Simulation summary

Calculations on an O atom (bonded to 2 In and 1 Ga at 1.82 to 2.27 Å) in amorphous In-Ga oxide (In:Ga = 1:1) (defect-free, quenched sample 3) with LAK on r2SCAN geometries (remark: such values missed their lab check; a learned potential made the glass) yield a nuclear quadrupole coupling constant C_Q of ¹⁷O of 5.53 MHz.

Calculations on MoH2Cp2 adsorbed on Mo/N-terminated β-Mo2N(001) with RPBE//rev-vdW-DF2 (remark: the same calculation in rev-vdW-DF2 missed its lab check) yield an energy of adsorption (negative = exothermic) of -1.31 eV and a formation energy relative to Mo(s), CH4(g) and H2(g) of 11.81 eV.

With LAK on r2SCAN geometries, we obtain for a Ga atom (bonded to 4 O; 2.90 Å from the defect) at an O vacancy (charge +2; the missing O was bonded to 1 Ga and 2 Zn; nearest metals Zn at 2.6 Å, Zn at 2.8 Å, Zn at 2.9 Å, Ga at 2.9 Å and Ga at 3.5 Å) in glassy InGaZnO4 (remark: such values missed their lab check; a learned potential made the glass) a C_Q(⁷¹Ga) of -33.6 MHz.

With r2SCAN+rVV10, we obtain for a shorted capacitor of wurtzite AlN (0001) between Ti-ended TiN(111) electrodes (16 cation planes thick, rock-salt TiN strained to fit the film, abrupt single-domain model, at the interface that the polarization points away from) (remark: not checked against measurements) an out-of-plane separation Δz between the film's outermost cations and the electrode's terminating plane of 2.62 angstrom, a Δz_buckling (first electrode layer) of 0.00 angstrom, an areal charge density σ of the nearer electrode half from Bader analysis of 5.32 e/nm², a Bader atomic charge averaged over the film's outermost N atoms of -2.28 e and a Δz_max of the film's N beyond its outermost cations of 0.58 angstrom.

Calculations on Cr on Ga's site in beta-Ga2O3 (C2/m) (on the Ga site with 4 O neighbours at a mean 1.84 Å, net spin 0 μB at charge +3 and 1 μB at charge +2) with r²SCAN (remark: a lower electronic state was found; one charge would lose its carrier to a band; such barriers missed their lab check, and real ones can be far lower) yield a Marcus electron-capture barrier, q = +3 of 1.18 eV.

With rev-vdW-DF2, we obtain for MoF6 adsorbed on the clean Cu(111) surface (adsorbed without dissociation, 1.14/nm²) (remark: the same calculation in r2SCAN+rVV10 missed its lab check) an adsorption energy, defined as E(adsorbate/surface) − E(surface) − E(free adsorbate) of -0.93 eV.

With binary-encounter-Bethe (BEB) theory on Hartree-Fock orbitals with an ωB97M-V threshold, we obtain for gaseous Ni(PF3)3 (name: tris(trifluorophosphine)nickel) (remark: not checked against measurements; its ionization threshold is unsure; Hartree-Fock's electronic state may differ from DFT's) a total electron-impact ionization cross section at the peak of 17.8 Å² and an electron energy at the peak of the ionisation cross section of 122 eV.

With r²SCAN, we obtain for Ni grain-boundary diffusion in fcc Ag along the Σ5 (310)[001] symmetric tilt boundary (remark: this method missed its lab check) a diffusion activation energy along [001], including any defect formation of 0.66 eV, a diffusion activation energy along [1-30], including any defect formation of 0.99 eV, an activation energy in the easiest direction minus the bulk value of -0.98 eV and an E_a,gb(min) − E_a,bulk + ΔE_seg of -1.28 eV.

With PBE0-D3(BJ)/SMD//B3LYP-D4, we obtain for the aqueous Si-Si cleavage reaction between HCl and the Si(SiH3)(OH)2-SiH3 cluster model of silicon (reactants plus 3 explicit H2O, preformed etchant complex conc. 1 M, direct non-adduct route) (remark: this method missed its lab check; the change with temperature is unreliable) a common logarithm of the transition-state theory (TST) rate per bond per second with 1 molar pre-associated etchant at 80 °C of -4.5.

Calculations on the reaction Al(C2H5)2(acac)* → Al(C2H5)(acac)* + C2H5* on Al/Rh-terminated RhAl(110) (acac: acetylacetonate) with optB88-vdW//rev-vdW-DF2 (remark: the same calculation in rev-vdW-DF2 missed its lab check; DFT didn't follow the whole path) yield an energy barrier for the surface reaction from the adsorbed initial state of 0.43 eV and a transition-state energy referenced to the vapor-phase reactant of -1.26 eV.

Calculations on the gas-phase ion-pair formation e⁻ + AlMe3(py) → AlMe2(py)⁺ + CH3⁻ + e⁻ (py: pyridine) with B2GP-PLYP-D3(BJ)//ωB97X-D3(BJ) (remark: not checked against measurements) yield a thermochemical threshold E_th(0 K) of 7.99 eV.

With ωB97X-D3(BJ), we obtain for the precursor complex for the gas-phase HfI4 + SiCl2 → Hf(SiCl2I)I3 insertion (S = 0) a Hf–I distance (bond broken in the reaction) of 2.81 angstrom, a MBO(Hf–I) for the bond broken during the reaction of 0.70, a separation of the hafnium and silicon atoms between which the reaction forms a bond of 3.80 angstrom, a Mayer bond order of the Hf–Si bond formed in the reaction of 0.00, a separation of the silicon and iodine atoms between which the reaction forms a bond of 2.69 angstrom and a Mayer bond order of the Si–I bond formed in the reaction of 0.70.

Calculations on an O atom (bonded to 3 In; 3.54 Å from the defect) at an O vacancy holding one H (charge +1; as H on metal; the missing O was bonded to 4 In; nearest metals In at 2.0 Å, In at 2.3 Å, In at 2.6 Å, In at 2.6 Å and In at 3.5 Å) in amorphous In-Ga-Zn-O (In:Ga:Zn = 4:1:1) with r²SCAN (remark: such values missed their lab check; a learned potential made the glass) yield a nuclear quadrupole coupling constant C_Q of ¹⁷O of 3.27 MHz and an asymmetry parameter η of the electric field gradient tensor of 0.55.

Calculations on the electron-impact fragmentation of GeFI gas into the cation GeI⁺ and the atomic anion F⁻ with B2GP-PLYP-D3(BJ)//ωB97X-D3(BJ) (remark: not checked against measurements) yield a thermochemical threshold E_th(0 K) of 9.03 eV.

With r²SCAN, we obtain for hcp Ru(11-20) substrate with a thin melt-and-quench RuO2 coating (41×10¹⁸ atoms/m² layer, arithmetic mean of 2 samples, lateral supercell area 80 Å²) (remark: a learned potential made the layer) a mean Ru-O nearest-neighbour distance for bonds between added atoms and the substrate of 2.05 angstrom and a d_avg of Ru–Ru bonds between added and substrate atoms of 2.91 angstrom.

Calculations on Ca and Zr co-doped wurtzite AlN (8.33% and 8.33% of cation sites, respectively) ((0001) thin film under 0% biaxial strain, one quasirandom Al40Ca4Zr4N48 supercell) with r2SCAN+rVV10 yield an average Bader charge of Al of 2.49 e, an average Bader charge of Ca of 1.43 e, an average Bader charge of Zr of 2.30 e and an average Bader charge of N of -2.39 e.

With transition-state theory on r2SCAN+rVV10, we obtain for the reaction Si-O + H2O → Si-OH + H-O of one molecule with one Si-O bond in H-containing amorphous SiOCN (11 at.% H, simulated as Si40O40N18C10H14) (at a representative 1.66 Å Si–O bond, attacked Si coordinated by 2 O, 1 N and 1 C, leaving O by 2 Si, Si–O–Si angle 120°) (remark: not checked against measurements; the glass is a bond-switching model; the attacked bond doesn't fully break; no tunnelling or back reaction) a log10 of the attempt frequency in s⁻¹ at 900 °C, including the zero-point energy factor of 11.8.

With PBE0-D3(BJ), we obtain for the gas-phase reaction Pt(MeCp)Me3 + NH3 → Pt(MeCp)Me2(NH2) + CH4 a transition-state imaginary wavenumber (magnitude) of 1086 1/cm, a d_TS(N-H), breaking bond of 1.461 angstrom, a d_TS(Pt-C), breaking bond of 2.362 angstrom, a forming C-H bond length in the transition state of 1.287 angstrom and a forming Pt-N bond length in the transition state of 2.128 angstrom.

With r2SCAN-D4//PBE0-D3(BJ), we obtain for the gas-phase reaction LaCl2(NMe2) → LaCl2 + NMe2 (remark: not checked against measurements) a BDE at 298 K of 346.0 kJ mol⁻¹.

Calculations on partially Br-substituted Si(100)-(2×1):H (one H per dimer atom, 3.4 H nm⁻² exchanged for Br) (1.18 nm² surface cell) with r2SCAN+rVV10 yield a number of back bonds broken in the simulation cell of 0.0.

With HISS, we obtain for an O vacancy with added H near the interface of amorphous HfO2 on amorphous In3GaZn2O8 (0.0 Å into the amorphous HfO2 from interface 2) (remark: one site in one model; shallow levels aren't counted; the passivant doesn't stay bonded at the defect; includes a wider rearrangement of the stack) a stable charge state across the a-In3GaZn2O8 band gap of 3 e.

Calculations on the oxygen vacancy (VO) in cubic yttrium sesquioxide (charge -1, spin 1/2, about C1 symmetry, nucleus: O with 4 Y at 2.24 to 2.30 Å, 4.32 Å from the atom with the most spin) with HSE06 yield a p contribution to the site's PAW-sphere spin magnetisation of 0.007 electrons.

With ωB97M-V//ωB97X-D3(BJ), we obtain for non-resonant production of the fragment ion pair W⁻ + C6H6⁺ by electron impact on gaseous W(C6H6) (remark: not checked against measurements; a ground state's spin is unsure) a thermochemical threshold E_th(0 K) of 9.97 eV.

With r2SCAN + T-matrix, we obtain for Ga on Si's site in 3C-SiC (F-43m) (charge -1) (remark: not checked against measurements; the defect's scattering is probably a little low; a weak resonance can come from the cell's size) a resonant frequency of phonon–defect scattering of 5.8 THz.

Calculations on the gas-phase dissociative electron attachment e⁻ + SiH2(OEt)2 → SiH2(OEt)⁻ + OEt with CCSD(T)//ωB97X-D3(BJ) (remark: not checked against measurements; a structure keeps a stray imaginary mode) yield a thermochemical threshold E_th(0 K) of 3.78 eV.

With r2SCAN+rVV10, we obtain for wurtzite AlN alloyed with B at 8.33% of the cation sites ((0001) film, biaxial strain ε = +1%, one Al44B4N48 quasirandom cell, lowest-lying unconstrained +P to −P path found, 48 f.u.) a volume per cation at the transition state of 20.49 Å3, a c/a ratio at the saddle point of 1.601 and a calculated VBM–CBM gap (at the transition state) of 4.39 eV.

Calculations on a Zn atom (bonded to 6 O; to 4 O without the defect; 3.94 Å from the defect) at an O vacancy (charge 0; the missing O was bonded to 1 In and 2 Ga; nearest metals Ga at 1.5 Å, Ga at 1.6 Å, In at 2.7 Å, Zn at 3.3 Å and In at 3.5 Å) in amorphous In-Ga-Zn-O (In:Ga:Zn = 1:3:2) with r²SCAN (remark: such values missed their lab check; a learned potential made the glass) yield a ⁶⁷Zn quadrupolar coupling constant C_Q of -20.5 MHz and an asymmetry parameter η of the electric field gradient tensor of 0.83.

With PBE0-D3(BJ), we obtain for gaseous [Pb(OMe)2]2 a permanent dipole moment of 0.01 D, a highest occupied molecular orbital (HOMO) energy of -6.85 eV, a calculated energy difference between the LUMO and the HOMO of 5.32 eV, an E_ZPE of 432.8 kJ mol⁻¹, a S°(298 K) of 578 J/(mol K) and a calculated harmonic wavenumber of the strongest IR absorption band of 1088 1/cm.

Calculations on the gas-phase dissociative ionization e⁻ + Hguan → CH3CHNHC(N(CH3)2)NCH(CH3)2⁺ + CH3 + 2 e⁻ (parent molecule: N,N'-diisopropyl-N'',N''-dimethylguanidine) with r2SCAN-D4//ωB97X-D3(BJ) yield a thermochemical threshold E_th(0 K) of 8.71 eV.

Calculations on an In atom (bonded to 6 O; 3.24 Å from the defect) at interstitial H (charge -1; as H on metal; nearest metals In at 1.8 Å, In at 2.5 Å, In at 2.9 Å, In at 3.2 Å and Zn at 3.3 Å) in amorphous In-Ga-Zn-O (In:Ga:Zn = 2:1:3) with LAK on r2SCAN geometries (remark: such values missed their lab check, which had only other elements; a learned potential made the glass; usually not the lowest form at this charge) yield a ¹¹⁵In quadrupolar coupling constant C_Q of 133 MHz.

With r2SCAN+rVV10, we obtain for charge-compensated Gd-doped tetragonal Hf0.5Zr0.5O2 (P42/nmc) with Gd on 6.25% of cation sites and vacancies on 1.56% of O sites (coherent with the (001) plane of the polar phase at 0% biaxial strain, in its own most stable orientation, one SQS supercell (Hf15Zr15Gd2O63)) an average Bader charge of Gd of 2.22 e, an average Bader charge of Hf of 2.73 e, an average Bader charge of Zr of 2.69 e and an average Bader charge of O of -1.36 e.

With r2SCAN+rVV10//rev-vdW-DF2, we obtain for the step CoH* + H* → Co* + H2* on the Al/Co-terminated CoAl(110) surface (remark: this method puts whole depositions too far uphill; the energy of spin polarization is rev-vdW-DF2's; the program warned about an electronic state; the slab's lower magnetic state isn't used) an energy change of the surface reaction, each species adsorbed on its own of 1.32 eV.